Simulation summary

Q: What does hybrid DFT (HSE06) give for a phosphorus-on-silicon substitution neighboring a phosphorus-on-silicon substitution (P<sub>Si</sub>–P<sub>Si</sub>) in α-quartz silicon dioxide (spin magnetic moments of 1 and 0 μB in charge states +1 and 0, respectively) (remark: one charge is never the lowest (negative U))?
A: The total mass-weighted distortion ΔQ (+1/0) is 4.46 amu^½ Å and the largest shift in atomic position between the relaxed +1 and 0 charge states is 0.65 Å.